LuZrCo4 intermetallic (#216) | r2SCAN | magnetic moment 0.62 μB/atom
BaCaCeO4 (Pmc21) | r2SCAN | magnetic moment 0.00 μB/atom
In4SnBi4 intermetallic (#87) | r2SCAN+rVV10 | magnetic moment 0.00 μB/atom
Mg5Al7O16 (P2/m) | r2SCAN (remark: the magnetic order is undecided) | magnetic moment 0.04 μB/atom
cobalt zinc boride Co7ZnB4 (#38) | r2SCAN | magnetic moment 0.64 μB/atom
hematite (Fe2O3) | r2SCAN+U | magnetic moment 0.00 μB/atom [measured: saturation moment per atom 0.002 μB (α (hematite), in a saturating field, along perpendicular to [111], weak ferromagnetic moment of canted antiferromagnet)]
CoNiSi (C2/m) | r2SCAN | magnetic moment 0.00 μB/atom
Bi2NOF11 (#1) | r2SCAN+rVV10 | magnetic moment 0.00 μB/atom
h-W2N3 | rev-vdW-DF2 | magnetic moment 0.00 μB/atom
zinc tantalum sulfide Zn14Ta13S15 (#115) | r2SCAN | magnetic moment 0.00 μB/atom
PrDyBiO4Cl (#99) | HSE06 (remark: 4f moments left out) | magnetic moment 0.00 μB/atom
Zn7(CN2)6(OH)F (#8) | r2SCAN+rVV10 | magnetic moment 0.00 μB/atom
Na2Cr3Hf4Si3O24 (#2) | r2SCAN | magnetic moment 0.00 μB/atom
lead cadmium telluride PbCdTe2 (#122) | r2SCAN | magnetic moment 0.00 μB/atom
Ta2In2CS2 (#166) | vdW-DF3-opt2 | magnetic moment 0.00 μB/atom
ordered NbI2.5Br0.5 (#59) | r2SCAN+rVV10 | magnetic moment 0.00 μB/atom
Ti5O3N4 (#12) | PBEsol | magnetic moment 0.00 μB/atom
Sr2Pt2Au intermetallic (#71) | r2SCAN | magnetic moment 0.00 μB/atom
Ta5GaSn2 (I4/mcm) | r2SCAN+rVV10 | magnetic moment 0.00 μB/atom
ordered PbCd0.5Zn1.5WO6 (#142) | r2SCAN+U | magnetic moment 0.00 μB/atom
GaAlGeSiAs2 (P3m1) | r2SCAN | magnetic moment 0.00 μB/atom
NiBe3 (Fm-3m) | r2SCAN | magnetic moment 0.00 μB/atom
magnesium titanium hydride Mg2TiH6 (#164) | r2SCAN | magnetic moment 0.00 μB/atom
ordered CuGa0.5Al0.5S2 (#82) | r2SCAN | magnetic moment 0.00 μB/atom
Lu2O2Se (#194) | r2SCAN+rVV10 | magnetic moment 0.00 μB/atom
titanium tungsten boride TiWB4 (#71) | r2SCAN | magnetic moment 0.00 μB/atom
sodium barium cobalt oxide Na2BaCoO4 (#121) | r2SCAN+U | magnetic moment 0.62 μB/atom
ordered CdSnAs1.5P0.5 (#5) | r2SCAN+rVV10 | magnetic moment 0.00 μB/atom
ytterbium hafnium oxide Yb2HfO4 (#55) | r2SCAN | magnetic moment 0.00 μB/atom
K4CdBi2 intermetallic (#166) | r2SCAN | magnetic moment 0.00 μB/atom
potassium thallium aluminum oxide KTlAl2O4 (#61) | r2SCAN | magnetic moment 0.00 μB/atom
molybdenum sulfide MoS2 (#187) | HSE06+D3 | magnetic moment 0.00 μB/atom